HfSn2 [P6222, hexagonal], crystal structure from r2SCAN by PBEsol + Boltzmann transport with a constant relaxation time (remark: the same calculation in r2SCAN missed its lab check on Hall coefficients for a constant mean free path; the mean Hall coefficient's sign depends on the scattering that is assumed) -> ordinary Hall coefficient R_0 at 295 K in a weak field parallel to a (negative for electron-like carriers) -1.74 ×10⁻¹⁰ m³/C, low-field ordinary Hall coefficient R_H at 295 K for B ∥ c -0.910 ×10⁻¹⁰ m³/C, orientation-averaged normal Hall coefficient at 295 K (low field, negative for n-type conduction) -1.46 ×10⁻¹⁰ m³/C
HfO2 glass, reaction Hf-O + NH3 → Hf-NH2 + H-O of one molecule with one Hf-O bond, for one representative 2.04 Å Hf–O bond, attacked Hf coordinated by 6 O, leaving O by 3 Hf, at 103° and 140° to the breaking bond by PBE0-D3(BJ) on r2SCAN+rVV10 geometries (remark: a learned potential made the glass; the attacked bond doesn't fully break) -> theoretical zone-center band gap of the transition-state supercell 6.46 eV, theoretical zone-centre energy gap of the cell at the product geometry 6.33 eV
gaseous Re(OH)4, name: tetrahydroxorhenium by ωB97M-V//ωB97X-D3(BJ) (remark: not checked against measurements; a ground state's spin is unsure) -> adiabatic electron affinity 1.70 eV, vertical detachment energy (VDE) of the anion 2.19 eV
bare TiN(100) versus amorphous SiO2 with 4.1 OH per nm², initial uptake of trimethylaluminium with no inhibitor, precursor pressure of 10 Pa by transition-state theory on rev-vdW-DF2//r2SCAN+rVV10 (no better than guessing on published processes) (remark: this method missed its lab check on sticking probabilities; first steps on ideal surfaces, not a film's selectivity; one patch of a glass that a learned potential made; the slab has a lower form; this approach missed its lab check on selectivity; uptake on TiN(100) may be too high) -> log10 of the uptake rate on TiN(100) over that on SiO2 at 150 °C 0.0
gas-phase dissociation HfCp2(OH)⁺ → HfCp2⁺ + OH by ωB97M-V//ωB97X-D3(BJ) (remark: not checked against measurements) -> ΔE_diss(0 K) 5.33 eV
bare wurtzite ZnO(10-10), ordered monolayer of the phosphonic acid C18H39O3P (R-PO(OH)2 → RPO3H* + H*, R = octadecyl, H* on a surface anion), 2.98 molecules per nm², 1 per cell by BEEF-vdW on rev-vdW-DF2 geometries (remark: not checked against measurements) -> average reaction energy per adsorbate (uncoated surface and gas as reference, negative = favourable) -3.83 eV
zinc-blende SiGe [F-43m], P on Ge's site next to interstitial H, an ordered alloy, charge 0, C3v symmetry, local vibrational mode: the highest of 4, mainly a stretch of Si-H by r2SCAN meta-GGA -> kinetic energy distribution (KED) fraction for the H atom in the defect 0.97, mode KE fraction on one Si (1.54 Å from defect H) 0.03, tilt of the defect H atom's oscillation direction away from ⟨111⟩ 0 deg
tungsten–platinum neutral-atom pair in isolation, lowest-lying state found, measured from the free-atom dissociation limit by scalar-relativistic r2SCAN (remark: not checked against measurements) -> interaction energy at a separation of 1 Å 296.8 eV
Si(110):H (1 H per top Si), etch step (*Si)(*SiH)2SiH + F2(g) → (*SiH)2SiHF + *SiF (F2 breaking the Si-Si back bond), computational cell spanning 1.25 nm² in the surface plane by HSE06-D3(BJ)//r2SCAN+rVV10 (remark: not checked against measurements) -> reaction energy from separated reactants to product -6.91 eV
HfZrO4 [Pc], Co on Hf's site, net spin 4 μB at charge +1 and 5 μB at charge 0, in a metastable form at charge +1 by HISS (remark: the same atoms are lower as another defect; may be a broken-symmetry spin state) -> total mass-weighted distortion ΔQ (+1/0) 3.39 amu^½ Å, maximum atomic displacement between charge states +1 and 0 0.17 Å
substoichiometric polar Pca2_1 Hf0.5Zr0.5O2 with uncompensated oxygen vacancies occupying 3.12% of the O sublattice, one Hf16Zr16O62 quasi-random supercell as a single-domain (111) film, equibiaxial strain of 0%, Voigt axes set with 1 on the long axis and 3 on the polarization vector counted from the fluorite structure by DFT (PBEsol) (remark: not checked against measurements) -> piezoelectric constant e33 -1.77 C/m², piezoelectric constant e31 -1.34 C/m², piezoelectric constant e32 -1.51 C/m², piezoelectric constant e15 -0.21 C/m², piezoelectric constant e24 0.72 C/m²
initially clean (10-10) surface of GaN after 2.0 N per nm² have each been replaced by 3 Cl, removal of one surface atom as GaCl3(g), simulation cell with a 0.99 nm² cross-section parallel to the surface by rev-vdW-DF2//r2SCAN+rVV10 (remark: not checked against measurements; an upper bound) -> minimum removal energy over the sites sampled, any ligands coming from the surface 4.42 eV
Cu substituting for Rh at the Σ3 (112)[1-10] symmetric tilt grain boundary in CsCl-type RhAl, substituting on the most open Rh site, one solute atom per 0.87 nm² by r2SCAN meta-GGA (remark: not checked against measurements) -> impurity segregation energy with respect to a substitutional lattice site in bulk RhAl (negative if bound) -0.16 eV
ZnInGaO4 [R3m, rhombohedral], interstitial lithium atom (Li_i), ordered host, defect charge +1, carrier scattering of phonons omitted, direction-averaged by PBEsol (partly with r2SCAN force constants) + T-matrix and Boltzmann transport (remark: the same calculation in r2SCAN missed its lab check on dopants that give free carriers; the defect's scattering is probably a little low; the real, disordered material conducts heat much less well) -> κ_L at 300 K with 1 × 10¹⁷ defects/cm³ 23.2 W/m-K, κ_lat(300 K) at a defect concentration of 1×10¹⁸ cm⁻³ 23.2 W/m-K, κ_ph (T = 300 K, n_def = 1 × 10¹⁹ cm⁻³) 22.8 W/m-K, κ_ph (T = 300 K, N_def = 1 × 10²⁰ cm⁻³) 20.5 W/m-K, k_L (300 K, defect conc. 1e21 cm⁻³) 13.9 W/m-K
alpha-quartz SiO2 [P3221, trigonal], silicon vacancy next to an interstitial hydrogen atom (V_Si–H_i), charge +1, spin 1, about C1 symmetry, nucleus: Si with 4 O at 1.61 to 1.70 Å, 3.7 Å from the atom with the most spin by PBEsol on HSE06 geometries (remark: the isotropic part lacks core polarization) -> ²⁹Si Fermi contact term -0.22 MHz, anisotropic ²⁹Si hyperfine constant b (A∥ = a + 2b) -0.26 MHz
Mo(C6H6)2 adsorbed on hydroxylated anatase TiO2(001), with 4.7 terminal OH per nm², coverage 0.78 per nm², intact by rev-vdW-DF2//r2SCAN+rVV10 (remark: not checked against measurements; its spin isn't that in which it was relaxed; the gap nearly closes, so it's sensitive to the cell and method; the real surface's reconstruction is left out) -> adsorbate binding energy E_b (more negative = stronger binding) -1.12 eV